First-principles data

VSnO$_{2}$ (R$\bar{3}$m, no. 166), (11$\bar{2}$0) surface plane, 7.6 Å thick film; DFT (r2SCAN); density of states within about 0.2 eV of the Fermi level 0.308 states/eV per atom; largest spin moment on one atom 1.935 μB
MoMnIrSi (F-43m), (110) surface, 6.3 Å film; DFT (PBEsol) (remark: doubtful); density of states within about 0.2 eV of the Fermi level 0.855 states/eV per atom; spin polarisation near the Fermi level 16.51 %; largest spin moment on one atom 2.994 μB
Ca$_{2}$Mg$_{3}$Y (P4/mmm, no. 123), (110) surface plane, 5.4 Å thick film; DFT (r2SCAN) (remark: doubtful); density of states within about 0.2 eV of the Fermi level 0.929 states/eV per atom
TaW$_{2}$Mo (F$\bar{4}$3m, no. 216); DFT-LDA; density of states within about 0.2 eV of the Fermi level 0.425 states/eV per atom; mean Fermi velocity 7.748 10⁵ m/s
Hf$_{2}$TaS$_{5}$Te (Cm, no. 8), 2D sheet, 1-layer; r²SCAN+D3(BJ); density of states within about 0.2 eV of the Fermi level 0.338 states/eV per atom
Ru$_{3}$Ga$_{2}$Al (Cmmm, no. 65), (010) surface plane, 19.0 Å thick film; DFT (r2SCAN); density of states within about 0.2 eV of the Fermi level 0.903 states/eV per atom
BaMg2AgGa (I4mm), (100) surface, 7.0 Å film; DFT (r2SCAN) (remark: doubtful); density of states within about 0.2 eV of the Fermi level 0.656 states/eV per atom
Co$_{2}$Pt (I4/mmm, no. 139), (110) surface plane, 9.3 Å thick film; BEEF-vdW; density of states within about 0.2 eV of the Fermi level 1.063 states/eV per atom; spin polarisation near the Fermi level -70.24 %; largest spin moment on one atom 1.906 μB
Mg$_{2}$Pd$_{3}$As$_{2}$ (C2/m, no. 12); DFT (PBEsol); density of states within about 0.2 eV of the Fermi level 0.373 states/eV per atom; shear modulus (Hill average) 31.25 GPa; Young's modulus (Hill average) 85.07 GPa; Poisson's ratio (Hill average) 0.361; longitudinal speed of sound in a polycrystal 4.414 km/s; transverse speed of sound in a polycrystal 2.057 km/s
SrMgLaIn (P4mm, no. 99); MVS; density of states within about 0.2 eV of the Fermi level 0.595 states/eV per atom; mean Fermi velocity 3.647 10⁵ m/s
Mn2CoSn (F-43m), (110) surface, 8.4 Å film; DFT (r2SCAN); density of states within about 0.2 eV of the Fermi level 0.492 states/eV per atom; spin polarisation near the Fermi level -11.33 %; largest spin moment on one atom 3.933 μB
SnSb$_{3}$Te$_{6}$ (Cm, no. 8); r²SCAN+SOC; density of states within about 0.2 eV of the Fermi level 0.330 states/eV per atom